Q: What does PBEsol on rescaled r2SCAN geometries give for a free-standing 1.02 nm diameter [110] nanowire of NiSi2 [Fm-3m] (24 atoms per repeat, as Ni8Si16) (remark: this method missed its lab check on elements' work functions)?
A: The electron work function is 4.77 eV.

Q: What does r2SCAN+rVV10 give for V lattice-matched in-plane to an Hf(0001) substrate (3 monolayers) (remark: the slab's magnetism may be an artefact)?
A: The E_vac − E_F is 3.54 eV, the shortest bond from the contact layer to a substrate Hf atom is 2.80 Å, the layer-resolved Hirshfeld spin moment per atom of the top layer, absolute value is 2.24 μ_B and the surface-layer d-band centre with respect to the Fermi level is 0.98 eV.

Q: What does r2SCAN+rVV10 give for an inhibitor layer of isopropanol (bound by iPrOH → C3H7O* + ½ H2) on bare Mo(110) slab (1.54 nm² cell, 0.7 molecules per nm²)?
A: The E_vac − E_F is 4.23 eV.

Q: What does PBEsol on rescaled r2SCAN geometries give for a freestanding 1.77 nm (110) film of Cu [Fm-3m] (14 atomic layers) (remark: this method missed its lab check on elements' work functions)?
A: The electron work function is 4.54 eV.

Task: estimate the DFT (r2SCAN) result for a freestanding 4.02 nm (100) film of TiN [Fm-3m] (19 atomic layers) (remark: this method missed its lab check on elements' work functions).
Answer: electron work function 2.78 eV

Q: What does rev-vdW-DF2 give for CHC/CoAl(110), Al/Co-terminated surface (0.91 nm² cell) (remark: at best metastable in rev-vdW-DF2)?
A: The φ (coverage 9.9 nm⁻²) is 3.80 eV and the adsorbate Bader charge, averaged over the adlayer, at 9.9 adsorbates/nm² is -0.99 e.

Q: What does r2SCAN+rVV10 give for one Ru atom on free-standing nanoporous graphene with a pore made by removing one carbon hexagon, its 6 rim atoms replaced by O (where it lands, in a periodic sheet of 66 atoms)?
A: The E_vac − E_F on the atom's side is 4.09 eV.

Q: What does DFT (r2SCAN) give for a freestanding 0.49 nm (110) film of ZrN [Fm-3m] (3 atomic layers) (remark: this method missed its lab check on elements' work functions; magnetic here, unlike the bulk, perhaps spuriously)?
A: The electron work function is 3.48 eV.

Q: What does rev-vdW-DF2 give for an adsorbed (CH3)3CN layer on Mo–N-terminated β-phase Mo2N(001) (1.08 nm² cell) (remark: a forced packing, past saturation)?
A: The φ (coverage 4.6 nm⁻²) is 2.83 eV, the adsorbate Bader charge, averaged over the adlayer, at 4.6 adsorbates/nm² is -0.79 e, the φ (coverage 5.6 nm⁻²) is 2.98 eV and the adsorbate Bader charge, averaged over the adlayer, at 5.6 adsorbates/nm² is -0.65 e.

Q: What does RPBE on rescaled r2SCAN geometries give for an isolated [100] nanowire with a diameter of 0.81 nm, made of RuSi [Pm-3m] (12 atoms per repeat, as Ru6Si6) (remark: this method missed its lab check on elements' work functions)?
A: The electron work function is 4.34 eV.

Q: What does RPBE on rescaled r2SCAN geometries give for an isolated [110] nanowire with a diameter of 0.44 nm, made of Ta [Im-3m] (4 atoms per repeat) (remark: this method missed its lab check on elements' work functions; run without spin, though it may be magnetic)?
A: The electron work function is 3.56 eV.

Q: What does rev-vdW-DF2 give for an adlayer of atomic C on Al/Rh-terminated RhAl(110) (1.01 nm² cell) (remark: the surface itself rearranges; may be far too high, as forms that rebuild the surface were set aside)?
A: The φ (coverage 9.9 nm⁻²) is 4.56 eV and the adsorbate Bader charge, averaged over the adlayer, at 9.9 adsorbates/nm² is -1.47 e.

Q: What does RPBE on rescaled r2SCAN geometries give for a free-standing 0.66 nm thick (100) film of CoSi [P213] (12 atomic layers, both faces Co/Si-terminated and cut 0.87 Å above the next Co/Si layer, with 5.2 H atoms/nm² adsorbed in an ordered layer on the top face) (remark: this method missed its lab check on elements' work functions)?
A: The (Φ_top + Φ_bottom)/2 is 4.45 eV.

Task: estimate the rev-vdW-DF2 result for NO adlayer on Si-terminated C54-TiSi2(111) (1.36 nm² cell) (remark: the surface itself rearranges; the program warned about an electronic state).
Answer: φ (coverage 13.2 nm⁻²) 5.94 eV and adsorbate Bader charge, averaged over the adlayer, at 13.2 adsorbates/nm² -1.43 e

Task: estimate the rev-vdW-DF2 result for a C5H5 adsorbate layer on the ruthenium (10-15) surface (1.69 nm² cell).
Answer: φ (coverage 2.4 nm⁻²) 3.79 eV, adsorbate Bader charge, averaged over the adlayer, at 2.4 adsorbates/nm² -0.42 e, φ (coverage 3.0 nm⁻²) 3.72 eV, adsorbate Bader charge, averaged over the adlayer, at 3.0 adsorbates/nm² -0.48 e, φ (coverage 3.5 nm⁻²) 3.79 eV and adsorbate Bader charge, averaged over the adlayer, at 3.5 adsorbates/nm² -0.49 e

Q: What does rev-vdW-DF2 give for CH3C on Rh(211) (1.07 nm² cell)?
A: The φ (coverage 0.9 nm⁻²) is 4.78 eV, the adsorbate Bader charge, averaged over the adlayer, at 0.9 adsorbates/nm² is -0.21 e, the φ (coverage 2.8 nm⁻²) is 4.30 eV, the adsorbate Bader charge, averaged over the adlayer, at 2.8 adsorbates/nm² is -0.29 e, the φ (coverage 3.7 nm⁻²) is 4.12 eV and the adsorbate Bader charge, averaged over the adlayer, at 3.7 adsorbates/nm² is -0.26 e.